Computed values

Formula & Space group & Functional & Volume [Å³/atom] \\
\hline
Ti$_{3}$O$_{3}$N$_{2}$ & Cmcm, no. 63 & r2SCANh & 11.3 \\
RbSbO2F2 & P4/mbm & HSE06 & 15.5 \\
Na$_{3}$TaS$_{4}$ & P$\bar{4}$2$_{1}$c, no. 114 & r2SCAN+rVV10 & 22.5 \\
zinc metaborate & P2_12_12, orthorhombic & PBE & 13.0 \\
K$_{2}$GeSe$_{3}$ & P$\bar{1}$, no. 2 & HSE06 & 33.0 \\
LaAuGa & Pnma, no. 62 & r2SCAN & 23.3 \\
Cs$_{2}$AgSnBr$_{6}$ & Fm$\bar{3}$m, no. 225 & r2SCAN+rVV10 & 33.6 \\
ZnMnF6 & R-3 & PBE & 12.8 \\